Computed values

At the HSE06 level, Ge2Sn2TeSSe2 (Cm) (at 0.5 GPa) shows a calculated lowest direct bandgap of 0.891 eV.